Q: What does mBEEF give for the NiPtBi2(10-10) surface (P-3m1) (11.1 Å thick layer)?
A: The density of states within about 0.2 eV of the Fermi level is 0.541 states/eV per atom.

Q: What does HSE06 give for a slab cut parallel to the (001) plane of Hf2Zn3 (≈8 Å thick, Zn → Hg substitution at the outermost Zn sites)?
A: The work function is 4.76 eV.

Task: estimate the HSE06 result for a neutral Ge vacancy (site 6 of 7) in SnGe7SeTe7 (P1) (32-atom cell, from the pure elements) (remark: doubtful: it includes the strain energy of another functional's geometry).
Answer: formation energy 0.24 eV

Q: What does LDA give for a Co-on-Sc substitution (site 2 of 2) in Sc2S3 (scandium sesquisulfide) (Fddd) (site fraction 1/16) (remark: doubtful: it includes the strain energy of another functional's geometry)?
A: The substitution energy is 5.69 eV.

Task: estimate the HSE06 result for the perovskite strontium tin oxide(0 0 1) surface (Pnma) (8.6 Å thick layer).
Answer: surface energy 1.27 J/m2

Task: estimate the r2SCAN+SOC result for the ordered Hg0.5Zn0.5S0.75Se0.25(0 1 0) surface (Cm) (10.0 Å thick layer) (remark: doubtful: it includes the strain energy of another functional's geometry).
Answer: surface energy 0.29 J/m2

Task: estimate the r2SCAN+D3(BJ) result for a neutral In-on-Ga antisite in ordered In0.5Ga0.5F3 (P-31c) (relative to the pure elements, supercell of 48 atoms).
Answer: formation energy 0.61 eV

Q: What does HSE06 give for a Mn-on-Ge substitution in WGe2 (tungsten digermanide) (I4/mmm) (site fraction 1/18)?
A: The density of states within about 0.4 eV of the Fermi level is 0.199 states/eV per atom, the spin polarisation near the Fermi level is 29.44 %, the net spin moment of the cell is 3.517 μB and the largest spin moment on one atom is 4.085 μB.

Q: What does r2SCAN+rVV10 give for CuSiO3 (copper(II) metasilicate) (Pmma) (remark: not the ground state)?
A: The largest spin moment on one atom is 0.695 μB.

Q: What does r2SCAN+SOC give for the MoPt2(1 1 0) surface (Immm) (11.3 Å thick layer) (remark: doubtful: it includes the strain energy of another functional's geometry)?
A: The surface energy is 2.17 J/m2.

Task: estimate the PBEsol result for a neutral Na monovacancy in α-sodium aluminium hydride (relative to the pure elements, supercell of 60 atoms).
Answer: formation energy 3.90 eV

Q: What does PBEsol give for a neutral Sn-on-Pd antisite in Sc3Pd2NiSn3 (P-62m) (relative to the pure elements, supercell of 27 atoms)?
A: The formation energy is 2.09 eV.